Relaxed structures from a DFT study of B at the Σ5 (001) twist grain boundary in fcc Cu

They can include metastable forms and reference structures, such as a clean host or a free molecule. Learned potentials proposed many of the starting structures, and made any amorphous part.

A periodic cell (BCu150), relaxed in r2SCAN with the first 20 atoms held:
151
Lattice="5.6536 5.6536 0 -5.6536 5.6536 0 -2.8221 -0.5261 27.4167" pbc="T T T"
Cu 0.778 2.521 0.184
Cu -0.217 4.824 0.183
Cu -3.695 6.005 0.18
Cu 1.959 6.004 0.18
Cu -1.391 6.999 0.187
Cu 4.263 6.999 0.187
Cu 0.778 8.175 0.184
Cu -0.217 10.479 0.183
Cu -1.39 2.632 25.441
Cu -3.695 3.625 25.447
Cu -5.87 4.803 25.442
Cu -0.216 4.804 25.442
Cu -4.876 7.107 25.445
Cu 0.778 7.106 25.445
Cu -1.39 8.286 25.441
Cu -3.695 9.279 25.447
Cu -2.543 0.307 25.665
Cu -2.543 5.96 25.665
Cu -5.37 3.142 27.379
Cu 0.284 3.142 27.379
Cu -0.884 3.108 1.917
Cu -4.227 4.219 1.917
Cu 1.428 4.22 1.918
Cu -2 5.335 1.915
Cu 3.653 5.334 1.917
Cu -3.112 7.644 1.921
Cu 2.542 7.645 1.919
Cu -0.885 8.761 1.918
Cu 0.274 0.835 1.981
Cu 0.274 6.489 1.98
Cu -1.442 1.392 3.717
Cu 0.827 2.531 3.718
Cu -2.565 3.654 3.727
Cu 3.089 3.653 3.73
Cu -0.305 4.777 3.716
Cu -3.688 5.913 3.72
Cu 1.966 5.915 3.721
Cu -1.441 7.046 3.718
Cu 0.828 8.185 3.719
Cu -0.305 10.43 3.718
Cu 0.25 0.817 5.497
Cu -0.879 3.078 5.508
Cu -4.271 4.21 5.511
Cu 1.381 4.212 5.508
Cu -2.007 5.338 5.508
Cu 3.645 5.34 5.511
Cu 0.251 6.471 5.499
Cu -3.141 7.601 5.507
Cu 2.513 7.603 5.51
Cu -0.877 8.733 5.51
Cu -1.454 1.372 7.295
Cu 0.805 2.502 7.288
Cu -2.583 3.634 7.298
Cu -0.322 4.765 7.297
Cu -3.716 5.896 7.288
Cu 1.935 5.9 7.294
Cu -1.453 7.026 7.289
Cu 0.809 8.157 7.298
Cu -2.587 9.29 7.291
Cu -0.321 10.422 7.299
Cu -0.892 3.053 9.084
Cu -4.284 4.198 9.081
Cu 1.363 4.183 9.08
Cu -2.031 5.33 9.08
Cu 3.619 5.321 9.08
Cu -5.414 6.46 9.085
Cu 0.227 6.451 9.081
Cu -3.164 7.581 9.071
Cu 2.498 7.581 9.089
Cu -0.907 8.711 9.073
Cu -5.996 4.752 10.835
Cu 0.779 8.141 10.846
Cu -1.465 1.347 10.88
Cu 0.804 2.48 10.901
Cu -2.594 3.619 10.859
Cu -0.348 4.743 10.852
Cu -3.721 5.905 10.888
Cu 1.909 5.868 10.861
Cu -1.494 7.022 10.885
Cu -2.617 9.246 10.874
Cu -3.201 1.919 12.564
Cu 1.293 4.211 12.627
Cu -2.018 5.271 12.62
Cu -5.447 6.386 12.632
Cu -0.858 8.745 12.605
Cu -0.863 3.018 12.708
Cu -4.292 4.228 12.656
Cu 3.584 5.203 12.67
Cu 0.116 6.444 12.69
Cu -3.161 7.606 12.841
Cu -1.618 1.225 14.311
Cu 1.828 5.969 14.342
Cu -2.656 3.595 14.378
Cu 0.845 8.137 14.373
Cu -0.333 4.661 14.635
Cu -5.891 4.784 14.595
Cu 2.073 3.66 14.819
Cu -2.663 6.047 14.778
Cu -4.883 7.274 14.802
Cu -1.492 8.187 14.816
B -1.172 2.742 15.539
Cu -3.105 2.028 16.355
Cu -4.245 5.391 16.517
Cu -0.737 6.547 16.469
Cu -1.932 9.997 16.524
Cu -0.792 0.901 16.585
Cu -1.935 4.367 16.59
Cu 1.456 5.412 16.608
Cu -3.072 7.656 16.618
Cu 0.276 8.851 16.569
Cu 0.4 3.223 16.677
Cu -2.513 0.358 18.333
Cu -1.406 2.611 18.327
Cu -3.657 3.722 18.316
Cu -2.51 5.985 18.348
Cu 0.9 7.14 18.31
Cu -1.365 8.235 18.342
Cu 2.061 3.736 18.391
Cu -5.917 4.858 18.359
Cu -0.244 4.9 18.388
Cu -4.768 7.102 18.377
Cu -0.833 0.904 20.129
Cu -3.088 2.036 20.126
Cu -5.34 3.151 20.14
Cu 0.308 3.16 20.129
Cu -1.959 4.284 20.126
Cu -4.214 5.405 20.135
Cu 1.451 5.434 20.135
Cu -0.817 6.56 20.14
Cu -3.076 7.674 20.138
Cu -1.936 9.943 20.146
Cu -2.526 0.325 21.911
Cu -1.403 2.586 21.916
Cu -3.649 3.713 21.924
Cu -5.913 4.855 21.921
Cu -0.263 4.852 21.912
Cu -2.525 5.972 21.909
Cu -4.787 7.099 21.911
Cu 0.869 7.101 21.923
Cu -1.402 8.237 21.925
Cu -3.649 9.37 21.914
Cu 0.294 3.14 23.648
Cu -3.09 1.983 23.715
Cu -5.361 3.14 23.654
Cu -1.978 4.295 23.714
Cu -4.203 5.412 23.718
Cu 1.448 5.409 23.716
Cu -6.514 6.523 23.709
Cu -0.863 6.521 23.711
Cu -3.093 7.638 23.71
Cu -1.98 9.951 23.714

A periodic cell (BCu149), relaxed in r2SCAN with the first 20 atoms held:
150
Lattice="5.6536 5.6536 0 -5.6536 5.6536 0 -2.8221 -0.5261 27.4167" pbc="T T T"
Cu 0.778 2.521 0.184
Cu -0.217 4.824 0.183
Cu -3.695 6.005 0.18
Cu 1.959 6.004 0.18
Cu -1.391 6.999 0.187
Cu 4.263 6.999 0.187
Cu 0.778 8.175 0.184
Cu -0.217 10.479 0.183
Cu -1.39 2.632 25.441
Cu -3.695 3.625 25.447
Cu -5.87 4.803 25.442
Cu -0.216 4.804 25.442
Cu -4.876 7.107 25.445
Cu 0.778 7.106 25.445
Cu -1.39 8.286 25.441
Cu -3.695 9.279 25.447
Cu -2.543 0.307 25.665
Cu -2.543 5.96 25.665
Cu -5.37 3.142 27.379
Cu 0.284 3.142 27.379
Cu -0.898 3.097 1.924
Cu -4.241 4.208 1.927
Cu 1.413 4.208 1.927
Cu -2.014 5.324 1.921
Cu 3.639 5.323 1.923
Cu -3.126 7.631 1.931
Cu 2.527 7.632 1.93
Cu -0.899 8.75 1.924
Cu 0.259 0.823 1.989
Cu 0.259 6.478 1.988
Cu -1.47 1.368 3.733
Cu 0.799 2.509 3.733
Cu -2.594 3.631 3.743
Cu 3.062 3.631 3.744
Cu -0.334 4.756 3.732
Cu -3.717 5.889 3.738
Cu 1.937 5.891 3.738
Cu -1.469 7.023 3.734
Cu 0.798 8.163 3.735
Cu -0.334 10.407 3.733
Cu 0.209 0.783 5.519
Cu -0.921 3.044 5.529
Cu -4.314 4.175 5.535
Cu 1.338 4.177 5.531
Cu -2.05 5.305 5.532
Cu 3.604 5.304 5.534
Cu 0.208 6.439 5.524
Cu -3.182 7.569 5.53
Cu 2.47 7.569 5.532
Cu -0.919 8.7 5.536
Cu -1.509 1.326 7.321
Cu 0.749 2.456 7.319
Cu -2.638 3.59 7.326
Cu -0.379 4.718 7.326
Cu -3.772 5.854 7.32
Cu 1.878 5.851 7.322
Cu -1.511 6.981 7.324
Cu 0.753 8.113 7.332
Cu -2.645 9.245 7.326
Cu -0.376 10.38 7.334
Cu -0.967 2.992 9.12
Cu -4.343 4.147 9.12
Cu 1.285 4.123 9.123
Cu -2.1 5.268 9.119
Cu 3.544 5.273 9.119
Cu -5.488 6.41 9.128
Cu 0.161 6.389 9.116
Cu -3.239 7.525 9.118
Cu 2.432 7.522 9.118
Cu -0.973 8.659 9.111
Cu -2.661 3.525 10.926
Cu -0.449 4.659 10.898
Cu -3.786 5.843 10.94
Cu 1.821 5.798 10.917
Cu -1.56 6.953 10.918
Cu 0.72 8.074 10.87
Cu -2.708 9.185 10.907
Cu -0.421 10.358 10.861
Cu -1.568 1.294 10.959
Cu 0.682 2.406 10.969
Cu -0.905 8.691 12.608
Cu -3.34 1.821 12.68
Cu -4.385 4.134 12.66
Cu 1.144 4.112 12.661
Cu 3.477 5.13 12.711
Cu -2.099 5.157 12.68
Cu -5.543 6.312 12.677
Cu 0.049 6.369 12.702
Cu -3.183 7.572 12.848
Cu -1.048 2.859 13.027
Cu -2.1 0.91 14.602
Cu -3.051 3.555 14.565
Cu -0.335 4.742 14.624
Cu -5.853 4.787 14.596
Cu 2.287 3.923 14.704
Cu 0.985 7.174 14.749
Cu -4.92 7.479 14.679
Cu -2.638 6.088 14.782
Cu -1.344 8.178 14.826
B -1.198 2.729 15.276
Cu -4.203 5.44 16.476
Cu 1.556 5.499 16.466
Cu -0.744 6.544 16.506
Cu -3.078 7.763 16.53
Cu 0.416 8.852 16.48
Cu -1.819 10.053 16.505
Cu -0.697 0.996 16.558
Cu -2.973 2.097 16.568
Cu 0.387 3.305 16.568
Cu -1.895 4.353 16.563
Cu -2.451 0.376 18.321
Cu -3.611 3.773 18.326
Cu 2.078 3.793 18.315
Cu -5.846 4.894 18.32
Cu -0.189 4.925 18.343
Cu -2.481 6.033 18.3
Cu -4.717 7.166 18.337
Cu 0.937 7.158 18.299
Cu -1.324 8.286 18.278
Cu -1.322 2.655 18.371
Cu -0.783 0.922 20.115
Cu -3.053 2.059 20.107
Cu -5.314 3.181 20.116
Cu 0.36 3.196 20.125
Cu -1.918 4.332 20.111
Cu -4.178 5.448 20.116
Cu 1.484 5.456 20.116
Cu -0.789 6.591 20.104
Cu -3.038 7.714 20.102
Cu -1.906 9.964 20.108
Cu -2.5 0.343 21.894
Cu -1.378 2.606 21.897
Cu -3.625 3.736 21.902
Cu -5.892 4.87 21.907
Cu -0.238 4.877 21.902
Cu -2.501 5.999 21.896
Cu -4.759 7.121 21.901
Cu 0.891 7.122 21.904
Cu -1.379 8.256 21.907
Cu -3.619 9.39 21.906
Cu -5.347 3.15 23.646
Cu 0.306 3.151 23.642
Cu -3.077 1.996 23.703
Cu -1.966 4.305 23.706
Cu -4.192 5.42 23.711
Cu 1.461 5.421 23.711
Cu -6.501 6.534 23.699
Cu -0.849 6.533 23.702
Cu -3.08 7.649 23.706
Cu -1.966 9.96 23.709

A slab (BCu150), relaxed in r2SCAN with the first 20 atoms held:
151
Lattice="5.6536 5.6536 0 -5.6536 5.6536 0 0 0 38.16" pbc="T T F"
Cu 0.785 1.468 17.111
Cu -1.386 2.646 17.111
Cu 1.963 3.638 17.111
Cu -0.207 4.817 17.111
Cu 0.785 7.121 17.111
Cu -1.386 8.3 17.111
Cu 1.963 9.292 17.111
Cu -0.207 10.47 17.111
Cu -2.538 5.969 17.332
Cu 3.116 5.969 17.332
Cu 0.289 3.142 19.046
Cu 0.289 8.796 19.046
Cu -3.035 4.294 19.266
Cu 2.619 4.294 19.266
Cu -0.863 5.473 19.266
Cu 4.791 5.473 19.266
Cu -4.213 6.466 19.266
Cu 1.441 6.465 19.266
Cu -2.042 7.644 19.266
Cu 3.612 7.644 19.266
B -4.233 5.406 6.004
Cu 0.85 1.571 6.41
Cu -2.414 5.974 6.408
Cu 1.99 9.24 6.41
Cu -0.4 10.491 6.409
Cu -1.407 2.577 6.484
Cu 2.038 3.751 6.486
Cu -0.235 4.787 6.484
Cu 3.073 6.022 6.484
Cu 0.802 7.059 6.486
Cu -1.407 8.232 6.487
Cu -0.845 0.896 8.219
Cu 0.304 3.148 8.23
Cu -1.97 4.26 8.218
Cu 3.677 4.288 8.23
Cu -4.234 5.404 8.202
Cu 1.419 5.404 8.237
Cu -0.837 6.521 8.23
Cu -3.091 7.667 8.219
Cu 2.535 7.662 8.23
Cu 0.277 8.796 8.218
Cu 0.86 1.447 10.005
Cu -1.407 2.579 10.014
Cu -3.676 3.707 10.005
Cu 1.983 3.707 10.023
Cu -0.276 4.84 10.024
Cu -2.538 5.963 10.003
Cu 3.116 5.969 10.021
Cu 0.854 7.102 10.023
Cu -1.406 8.232 10.012
Cu -0.276 10.499 10.005
Cu -0.838 0.884 11.792
Cu 0.286 3.141 11.811
Cu -1.975 4.273 11.793
Cu 3.685 4.272 11.801
Cu -4.234 5.403 11.791
Cu 1.419 5.403 11.804
Cu -0.845 6.538 11.8
Cu -3.104 7.662 11.793
Cu 2.551 7.667 11.801
Cu 0.288 8.8 11.803
Cu 0.855 1.437 13.584
Cu -1.415 2.577 13.583
Cu -3.661 3.71 13.584
Cu 1.994 3.704 13.581
Cu -0.281 4.846 13.581
Cu -2.54 5.969 13.574
Cu 3.119 5.97 13.571
Cu 0.853 7.096 13.581
Cu -1.416 8.231 13.583
Cu -0.275 10.501 13.584
Cu 0.288 3.143 15.318
Cu 0.289 8.796 15.318
Cu -0.867 0.871 15.382
Cu -1.982 4.298 15.382
Cu 3.671 4.298 15.381
Cu -4.209 5.413 15.383
Cu 1.443 5.413 15.372
Cu -0.867 6.525 15.381
Cu -3.094 7.64 15.381
Cu 2.559 7.639 15.381
Cu -0.267 1.471 21.001
Cu 1.961 2.586 21.002
Cu -1.383 3.698 21.001
Cu -4.809 4.814 21.002
Cu 0.844 4.813 20.999
Cu -0.267 7.125 21
Cu 1.96 8.24 21.001
Cu -1.383 9.351 21.001
Cu -2.538 5.969 21.065
Cu 3.116 5.969 21.064
Cu -1.972 2.019 22.803
Cu 0.289 3.142 22.811
Cu -3.104 4.265 22.803
Cu 2.549 4.265 22.801
Cu -0.833 5.403 22.801
Cu 4.82 5.403 22.803
Cu -4.242 6.535 22.803
Cu 1.411 6.535 22.801
Cu -1.971 7.673 22.803
Cu 0.289 8.796 22.813
Cu -0.278 1.446 24.593
Cu 1.985 2.576 24.593
Cu -1.407 3.709 24.592
Cu -4.798 4.838 24.593
Cu 0.856 4.838 24.593
Cu -2.538 5.969 24.583
Cu 3.115 5.969 24.583
Cu -0.277 7.099 24.593
Cu 1.985 8.229 24.593
Cu -1.407 9.363 24.593
Cu -1.974 2.011 26.379
Cu 0.289 3.142 26.38
Cu -3.102 4.274 26.378
Cu 2.552 4.274 26.379
Cu -0.843 5.405 26.379
Cu 4.811 5.405 26.378
Cu -4.233 6.533 26.378
Cu 1.421 6.533 26.38
Cu -1.974 7.664 26.379
Cu 0.289 8.796 26.38
Cu -0.276 1.446 28.171
Cu 1.985 2.576 28.171
Cu -1.407 3.708 28.171
Cu -4.799 4.839 28.17
Cu 0.854 4.838 28.171
Cu -2.538 5.969 28.172
Cu 3.116 5.969 28.172
Cu -0.277 7.099 28.17
Cu 1.985 8.231 28.17
Cu -1.407 9.361 28.171
Cu -1.972 2.012 29.969
Cu 0.289 3.142 29.969
Cu -3.104 4.273 29.969
Cu 2.55 4.273 29.969
Cu -0.841 5.403 29.969
Cu 4.813 5.403 29.969
Cu -4.234 6.535 29.969
Cu 1.419 6.535 29.969
Cu -1.972 7.665 29.969
Cu 0.289 8.796 29.968
Cu -0.276 1.446 31.703
Cu 1.985 2.577 31.703
Cu -1.407 3.707 31.703
Cu -4.8 4.838 31.703
Cu 0.854 4.838 31.703
Cu -2.538 5.969 31.703
Cu 3.116 5.969 31.702
Cu -0.276 7.1 31.703
Cu 1.985 8.23 31.703
Cu -1.407 9.361 31.703

A slab (BCu149), relaxed in r2SCAN with the first 20 atoms held:
150
Lattice="5.6536 5.6536 0 -5.6536 5.6536 0 0 0 38.16" pbc="T T F"
Cu 0.785 1.468 17.111
Cu -1.386 2.646 17.111
Cu 1.963 3.638 17.111
Cu -0.207 4.817 17.111
Cu 0.785 7.121 17.111
Cu -1.386 8.3 17.111
Cu 1.963 9.292 17.111
Cu -0.207 10.47 17.111
Cu -2.538 5.969 17.332
Cu 3.116 5.969 17.332
Cu 0.289 3.142 19.046
Cu 0.289 8.796 19.046
Cu -3.035 4.294 19.266
Cu 2.619 4.294 19.266
Cu -0.863 5.473 19.266
Cu 4.791 5.473 19.266
Cu -4.213 6.466 19.266
Cu 1.441 6.465 19.266
Cu -2.042 7.644 19.266
Cu 3.612 7.644 19.266
Cu 0.855 1.446 6.489
Cu -1.407 2.576 6.488
Cu -3.668 3.707 6.489
Cu 1.986 3.708 6.489
Cu -0.276 4.838 6.488
Cu -2.537 5.969 6.488
Cu 3.116 5.969 6.488
Cu 0.855 7.099 6.488
Cu -1.407 8.23 6.489
Cu -0.277 10.492 6.488
Cu -0.841 0.881 8.22
Cu 0.289 3.142 8.219
Cu -1.972 4.272 8.22
Cu 3.682 4.272 8.22
Cu -4.234 5.403 8.22
Cu 1.42 5.403 8.22
Cu -0.841 6.534 8.22
Cu -3.103 7.665 8.22
Cu 2.551 7.665 8.22
Cu 0.289 8.796 8.22
Cu 0.854 1.447 10.013
Cu -1.406 2.578 10.013
Cu -3.669 3.706 10.013
Cu 1.985 3.707 10.013
Cu -0.275 4.837 10.013
Cu -2.537 5.969 10.011
Cu 3.116 5.969 10.011
Cu 0.854 7.1 10.013
Cu -1.406 8.231 10.014
Cu -0.275 10.491 10.014
Cu -0.842 0.882 11.797
Cu 0.289 3.142 11.807
Cu -1.971 4.273 11.797
Cu 3.683 4.273 11.797
Cu -4.234 5.402 11.797
Cu 1.42 5.402 11.797
Cu -0.842 6.536 11.797
Cu -3.105 7.664 11.797
Cu 2.549 7.665 11.797
Cu 0.289 8.796 11.807
Cu 0.855 1.438 13.583
Cu -1.415 2.576 13.583
Cu -3.661 3.708 13.583
Cu 1.993 3.708 13.582
Cu -0.277 4.846 13.583
Cu -2.538 5.969 13.573
Cu 3.116 5.969 13.573
Cu 0.855 7.092 13.583
Cu -1.415 8.23 13.582
Cu -0.277 10.5 13.583
Cu 0.289 3.142 15.318
Cu 0.289 8.796 15.318
Cu -0.867 0.871 15.381
Cu -1.982 4.298 15.381
Cu 3.672 4.298 15.381
Cu -4.209 5.413 15.381
Cu 1.445 5.413 15.381
Cu -0.867 6.525 15.381
Cu -3.093 7.64 15.381
Cu 2.56 7.64 15.381
Cu -0.268 1.471 21.001
Cu 1.959 2.586 21.001
Cu -1.383 3.698 21.001
Cu -4.809 4.813 21
Cu 0.843 4.813 21.001
Cu -0.267 7.124 21
Cu 1.961 8.24 21.001
Cu -1.383 9.352 21
Cu -2.538 5.969 21.064
Cu 3.115 5.97 21.063
Cu -1.972 2.02 22.805
Cu 0.287 3.141 22.815
Cu -3.103 4.265 22.805
Cu 2.548 4.264 22.802
Cu -0.834 5.401 22.805
Cu 4.819 5.403 22.801
Cu -4.243 6.534 22.802
Cu 1.411 6.534 22.801
Cu -1.972 7.672 22.802
Cu 0.289 8.795 22.812
Cu -0.28 1.444 24.596
Cu 1.984 2.574 24.592
Cu -1.408 3.708 24.601
Cu -4.799 4.837 24.592
Cu 0.855 4.836 24.597
Cu -2.538 5.969 24.586
Cu 3.115 5.967 24.582
Cu -0.279 7.099 24.592
Cu 1.983 8.229 24.596
Cu -1.408 9.361 24.588
Cu -1.977 1.998 26.383
Cu 0.298 3.14 26.384
Cu -3.114 4.273 26.382
Cu 2.561 4.269 26.381
Cu -0.843 5.415 26.383
Cu 4.808 5.391 26.38
Cu -4.234 6.532 26.374
Cu 1.419 6.532 26.375
Cu -1.973 7.675 26.38
Cu 0.277 8.797 26.382
Cu -1.409 3.706 28.121
Cu -0.267 1.416 28.159
Cu 2 2.577 28.184
Cu -4.817 4.835 28.183
Cu 0.879 4.85 28.159
Cu 3.116 5.949 28.185
Cu -2.551 5.995 28.161
Cu -0.28 7.116 28.183
Cu 1.957 8.216 28.16
Cu -1.409 9.36 28.224
Cu -1.992 2.022 29.895
Cu 0.274 3.124 29.895
Cu -3.093 4.288 29.897
Cu -0.825 5.391 29.896
Cu 2.507 4.245 30.03
Cu 4.785 5.442 30.031
Cu -4.237 6.534 30.005
Cu 1.417 6.533 30.001
Cu -1.949 7.624 30.03
Cu 0.327 8.82 30.03
B -1.41 3.707 31.184
Cu -0.458 1.736 31.722
Cu 2.008 2.47 31.728
Cu 0.561 4.66 31.722
Cu -4.827 4.941 31.728
Cu -2.364 5.68 31.722
Cu 3.005 5.942 31.727
Cu -0.17 7.123 31.727
Cu 2.272 8.405 31.721
Cu -1.409 9.359 31.716

A slab (BCu150), relaxed in r2SCAN with the first 20 atoms held:
151
Lattice="5.6536 5.6536 0 -5.6536 5.6536 0 0 0 38.16" pbc="T T F"
Cu 0.785 1.468 17.111
Cu -1.386 2.646 17.111
Cu 1.963 3.638 17.111
Cu -0.207 4.817 17.111
Cu 0.785 7.121 17.111
Cu -1.386 8.3 17.111
Cu 1.963 9.292 17.111
Cu -0.207 10.47 17.111
Cu -2.538 5.969 17.332
Cu 3.116 5.969 17.332
Cu 0.289 3.142 19.046
Cu 0.289 8.796 19.046
Cu -3.035 4.294 19.266
Cu 2.619 4.294 19.266
Cu -0.863 5.473 19.266
Cu 4.791 5.473 19.266
Cu -4.213 6.466 19.266
Cu 1.441 6.465 19.266
Cu -2.042 7.644 19.266
Cu 3.612 7.644 19.266
Cu -0.275 4.806 6.343
Cu -2.568 5.972 6.342
Cu 0.89 7.1 6.341
Cu -1.406 8.266 6.342
Cu 0.848 1.457 6.361
Cu -1.415 2.568 6.363
Cu -3.666 3.71 6.378
Cu 1.987 3.709 6.379
Cu 3.126 5.961 6.362
Cu -0.266 10.504 6.363
Cu -0.839 6.537 7.962
Cu -0.841 0.882 8.111
Cu 0.282 3.12 8.097
Cu -1.982 4.271 8.112
Cu 3.692 4.296 8.099
Cu -4.254 5.415 8.098
Cu 1.425 5.392 8.113
Cu -3.105 7.679 8.112
Cu 2.573 7.658 8.097
Cu 0.303 8.803 8.109
Cu 0.809 1.496 9.948
Cu -1.453 2.533 9.947
Cu -3.669 3.709 9.946
Cu 1.989 3.706 9.946
Cu -0.256 4.679 9.942
Cu 3.161 5.924 9.946
Cu -2.693 5.952 9.942
B -0.841 6.531 9.916
Cu 1.009 7.122 9.942
Cu -1.416 8.387 9.943
Cu -0.228 10.539 9.947
Cu -0.842 0.883 11.783
Cu 0.282 3.121 11.798
Cu -1.983 4.27 11.77
Cu 3.692 4.296 11.787
Cu -4.255 5.411 11.787
Cu 1.426 5.39 11.771
Cu -3.11 7.68 11.771
Cu 2.572 7.66 11.787
Cu 0.305 8.804 11.782
Cu -0.84 6.54 11.875
Cu 0.856 1.44 13.581
Cu -1.415 2.579 13.581
Cu -3.659 3.709 13.571
Cu 1.993 3.71 13.571
Cu -0.276 4.834 13.591
Cu -2.551 5.97 13.581
Cu 3.116 5.969 13.571
Cu 0.869 7.093 13.592
Cu -1.415 8.247 13.592
Cu -0.276 10.501 13.582
Cu 0.291 3.141 15.321
Cu 0.294 8.8 15.319
Cu -0.866 0.872 15.378
Cu -1.986 4.296 15.383
Cu 3.671 4.301 15.385
Cu -4.21 5.413 15.385
Cu 1.448 5.409 15.382
Cu -0.866 6.526 15.376
Cu -3.096 7.645 15.381
Cu 2.562 7.641 15.385
Cu -0.267 1.471 21
Cu 1.961 2.586 21.002
Cu -1.383 3.698 21.001
Cu -4.809 4.813 21
Cu 0.844 4.813 21.001
Cu -0.267 7.125 21.001
Cu 1.96 8.24 21.002
Cu -1.383 9.351 21.001
Cu -2.538 5.969 21.064
Cu 3.116 5.969 21.064
Cu -1.972 2.019 22.802
Cu 0.289 3.142 22.812
Cu -3.104 4.265 22.803
Cu 2.55 4.265 22.803
Cu -0.833 5.403 22.802
Cu 4.82 5.403 22.802
Cu -4.242 6.535 22.802
Cu 1.412 6.535 22.802
Cu -1.972 7.673 22.803
Cu 0.288 8.796 22.813
Cu -0.278 1.446 24.594
Cu 1.985 2.575 24.593
Cu -1.407 3.709 24.593
Cu -4.798 4.838 24.594
Cu 0.856 4.838 24.593
Cu -2.538 5.969 24.583
Cu 3.116 5.969 24.584
Cu -0.278 7.1 24.594
Cu 1.985 8.229 24.593
Cu -1.407 9.363 24.594
Cu -1.974 2.011 26.38
Cu 0.289 3.142 26.381
Cu -3.102 4.274 26.38
Cu 2.551 4.274 26.38
Cu -0.843 5.405 26.379
Cu 4.811 5.405 26.38
Cu -4.233 6.533 26.379
Cu 1.42 6.533 26.379
Cu -1.974 7.664 26.379
Cu 0.289 8.796 26.381
Cu -0.276 1.446 28.171
Cu 1.985 2.577 28.172
Cu -1.407 3.708 28.172
Cu -4.799 4.839 28.171
Cu 0.854 4.839 28.171
Cu -2.538 5.969 28.172
Cu 3.116 5.969 28.172
Cu -0.277 7.099 28.171
Cu 1.985 8.23 28.171
Cu -1.407 9.361 28.171
Cu -1.972 2.012 29.969
Cu 0.289 3.142 29.969
Cu -3.104 4.273 29.969
Cu 2.55 4.273 29.969
Cu -0.841 5.404 29.97
Cu 4.812 5.404 29.969
Cu -4.234 6.535 29.969
Cu 1.419 6.535 29.969
Cu -1.972 7.665 29.97
Cu 0.289 8.796 29.969
Cu -0.276 1.446 31.704
Cu 1.985 2.577 31.704
Cu -1.407 3.708 31.704
Cu -4.8 4.838 31.703
Cu 0.854 4.838 31.704
Cu -2.538 5.969 31.703
Cu 3.116 5.969 31.703
Cu -0.276 7.1 31.704
Cu 1.985 8.231 31.703
Cu -1.407 9.361 31.703
